First-principles data

Q: What does r²SCAN+rVV10 give for one Kr atom in a-SiOCN containing 11 at.% H (Si40O40N18C10H14 cell) (diffusion-path bottleneck for a single cell, surrounding ring of 7 Si, 2 N and 5 O, nearest atom of the undisturbed glass 1.83 Å from the centre, closest gas–glass pair Kr–O at 2.57 Å, evaluated at the transition state) (remark: the glass is a bond-switching model)?
A: The Bader charge on Kr is 0.02 e, the max. glass-atom displacement is 1.50 Å and the host strain energy is 1.80 eV.

Q: What does r²SCAN+rVV10 give for one Kr atom in hydrogenated amorphous silicon carbon nitride (SiCN:H) with 39 at.% H (model composition Si36N22C28H54) (most stable site in a single supercell, center 2.37 Å from the nearest unperturbed host atom, shortest guest–host distance d(Kr–H) = 2.42 Å, static) (remark: the glass is a bond-switching model)?
A: The Bader charge on Kr is 0.00 e, the max. glass-atom displacement is 0.17 Å and the host strain energy is 0.04 eV.

Q: What does r²SCAN+rVV10 give for one Kr atom in hydrogenated a-SiC containing 42 atom % H (Si40C44H60 supercell) (at the saddle point of the hop through one cell's limiting aperture, centered 1.42 Å from the closest atom of the undeformed glass, nearest contact Kr–H 2.28 Å) (remark: the glass is a bond-switching model)?
A: The Bader charge on Kr is -0.01 e, the max. glass-atom displacement is 1.00 Å and the host strain energy is 1.41 eV.

Q: What does r²SCAN+rVV10 give for one Kr atom in amorphous-phase Si3N4 (most stable site in a single supercell, center 2.68 Å from the nearest unperturbed host atom, shortest guest–host distance d(Kr–Si) = 2.77 Å, static) (remark: a learned potential made the glass)?
A: The Bader charge on Kr is -0.01 e, the max. glass-atom displacement is 0.14 Å and the host strain energy is 0.26 eV.

Task: estimate the r²SCAN+rVV10 result for one Kr atom in carbon-doped oxide (SiCOH) with two CH3 for every three Si (amorphous Si27C18O45H54 model) (at the saddle point of the hop through one cell's limiting aperture, centered 2.53 Å from the closest atom of the undeformed glass, nearest contact Kr–H 2.77 Å) (remark: the glass is a bond-switching model).
Answer: Bader charge on Kr 0.01 e, max. glass-atom displacement 0.86 Å and host strain energy 0.18 eV

Task: estimate the r²SCAN+rVV10 result for one Kr atom in amorphous-phase SiO2 (most stable site in a single supercell, center 3.05 Å from the nearest unperturbed host atom, shortest guest–host distance d(Kr–O) = 3.13 Å, static) (remark: a learned potential made the glass).
Answer: Bader charge on Kr 0.02 e, max. glass-atom displacement 0.09 Å and host strain energy 0.03 eV

Task: estimate the r²SCAN+rVV10 result for one Kr atom in hydrogenated amorphous silicon carbonitride (SiCN:H) with 21% H (modelled as Si46N32C26H28) (at one cell's lowest site, centred 2.22 Å from the nearest atom of the undisturbed glass, closest contact Kr to H 2.28 Å, at rest) (remark: the glass is a bond-switching model).
Answer: Bader charge on Kr 0.00 e, max. glass-atom displacement 0.29 Å and host strain energy 0.10 eV

Task: estimate the r²SCAN+rVV10 result for one Kr atom in amorphous ZrO2 (at one cell's lowest site, centred 2.1 Å from the nearest atom of the undisturbed glass, closest contact Kr to O 2.70 Å, at rest) (remark: a learned potential made the glass; bonds of the glass change).
Answer: Bader charge on Kr -0.01 e, max. glass-atom displacement 0.69 Å and host strain energy 0.76 eV